Simulation summary

At the AM05 level, V_Ni^{0} in Al9 Ni2 Sr1 (space group P6/mmm) (24-atom cell) shows a D(E) averaged from about 0.4 eV below to about 0.4 eV above E_F of 0.337 states/eV per atom.

At the BEEF-vdW level, Cu_Pt (site 2 of 3) in Al1 Pt5 (space group C2/m) (1 in 30) shows a D(E) averaged from about 0.4 eV below to about 0.4 eV above E_F of 0.760 states/eV per atom.

According to HSE06+D3, Hf1 S1 Se3 Zr1 (space group Cm) has an a-axis length of 14.10 Å, a lattice constant b of 3.728 Å, a c of 6.450 Å, a mass density of 5.931 g/cm³, a mean nearest-neighbour distance of 2.599 Å and a conventional unit-cell parameter β of 117.1 °.

According to r2SCAN, the Se4 Zr5 (1 1 0) surface (space group I4/m) (21.9 Å film) has a specific surface energy of 0.6 J/m².

According to HSE06, Hg_Cu in stannite Cu2ZnSiTe4 (space group I-42m) (10% Hg) has a computed widest gap in the density of states around E_F of 0.966 eV and a computed energy gap between occupied and unoccupied states of 0.000 eV. As measured, undoped Cu2ZnSiTe4 (tetragonal, I-42m) has a band gap of 1.47 eV.

According to PBEsol, the Cr1 Nb1 Te5 (1 0 0) surface (space group P2_1/m) (8.8 Å film) has a net spin moment of 0.3 Bohr magnetons per atom.

At the PBEsol+DMFT level, the Mg1 O8 Ti4 (0 0 1) surface (space group F-43m) (8.4 Å film) shows a computed VBM–CBM gap of 0.0 eV.

According to TASK, the Ca1 Mg1 Sc2 Zn4 (10-10) surface (space group R-3m) (6.8 Å film) has a D(E) averaged from about 0.2 eV below to about 0.2 eV above E_F of 0.528 states/eV per atom.

At the PBEsol level, the Ag1 Cl1 (1 1 0) surface (space group P4_2/mnm) (7.5 Å film) (remark: doubtful: the cells may differ in a second way, such as a distortion that only some of them made, so their differences needn't come from the stated change) shows an ionization potential (IP) of 6.3 eV. As measured, Ag1 Cl1 (Fm-3m) has an ionisation energy of 6 eV (photoemission threshold).

According to r2SCAN, S2 Sc6 Te3 (space group C2) has a Debye temperature (elastic) of 297.8 K.

At the HSE03 level, VRu8 (space group I4/mmm) shows a D(E) averaged from about 0.4 eV below to about 0.4 eV above E_F of 0.953 states/eV per atom.

According to r2SCAN, Fe10Co12AlIn (space group C2/m) has a net spin moment of 2.1 Bohr magnetons per atom.

At the r²SCAN+SOC level, the Al3 Pt2 Ru2 Ti1 (1 1 0) surface (space group P4mm) (10.9 Å film) shows a D(E) averaged from about 0.2 eV below to about 0.2 eV above E_F of 0.417 states/eV per atom.

At the AM05 level, V_Al^{0} in Al1 Ba2 Te4 (space group P2_1/m) (28-atom cell) (remark: doubtful) shows a D(E) averaged from about 0.4 eV below to about 0.4 eV above E_F of 0.727 states/eV per atom.

At the PBEsol level, the Cl6 Rb1 W1 (11-20) surface (space group R-3m) (4.7 Å film) shows a specific surface energy of 0.0 J/m².

At the HSE06+D3(BJ) level, a two-dimensional crystal of Ba1 F12 V2 (space group P1) (1 layer) shows a computed VBM–CBM gap of 5.0 eV.

At the PBEsol level, InGa5PAs5 (space group Cm) shows a volume of 23 A^3/atom.

According to PBEsol, a neutral Sc-on-Zn antisite in Sc2HfZn6 (space group P6/mmm) (27-atom cell, from the pure elements) has a defect formation enthalpy ΔH_f of 1.3 eV.

At the r²SCAN+D3(BJ)-ATM level, Hf2Pd2Cu2InGa (space group P-4m2) shows a D(E) averaged from about 0.4 eV below to about 0.4 eV above E_F of 0.359 states/eV per atom.

At the PBEsol level, Sc_In^{0} (site 1 of 3) in In3 N6 Sc2 Y1 (space group P4mm) (48-atom cell, from the pure elements) shows a defect formation enthalpy ΔH_f of -4.4 eV.

According to r2SCAN, Au4 Cu2 Sr3 (space group C2/m) has an a-axis length of 11.37 Å, a lattice constant b of 4.532 Å and a c of 8.902 Å.

At the r2SCAN level, V_Cu^{0} in Cu1 Ti6 Zn1 (space group P4/mmm) (32-atom cell) (remark: doubtful: the average over energy may be far from the value at the Fermi level itself, and can even change the other way) shows a D(E) averaged from about 0.4 eV below to about 0.4 eV above E_F of 1.324 states/eV per atom.

At the PBEsol level, the (110) surface of SrCa2Au (space group P4mm) (5.3 Å film) shows a computed VBM–CBM gap of 0.0 eV.

According to HSE06, Cd3 Mg1 S4 (space group P-43m) has a Debye temperature (elastic) of 248.7 K.